{"compound": "FeIr3", "space_group": "P4/mmm, #123", "method": "r2SCAN meta-GGA", "N(EF) with SOC [per eV per atom]": 0.77, "cohesive energy per atom with spin-orbit coupling (SOC) [eV atom⁻¹]": 6.01}
{"compound": "Cd(VO)2(PO4)2", "space_group": "Fdd2, #43", "method": "r2SCAN+U shifted to the HSE06 gap", "real part of the refractive index for E ∥ a at 589 nm": 2.09, "refractive index n along [010] at λ = 589 nm": 1.90, "index of refraction along c at a wavelength of 589 nm": 1.99}
{"compound": "La3Cu2Al3", "space_group": "Cmcm, #63", "method": "r2SCAN meta-GGA", "optical reflectivity R at 450 nm [%]": 60, "optical reflectivity R at 550 nm [%]": 61, "optical reflectivity R at 633 nm [%]": 57, "optical reflectivity R at 650 nm [%]": 57}
{"compound": "LaY9In2", "space_group": "P4/mmm, #123", "method": "r2SCAN meta-GGA", "remark": "With all its spins parallel, the crystal lies 14 meV per spin above this order in r2SCAN, which is far less than in the model. So its spins don't follow the model, and none of these values can be relied on", "Néel temperature [K]": 271, "T_MFA [K]": 524, "Weiss temperature [K]": 300, "magnon energy bandwidth [meV]": 822}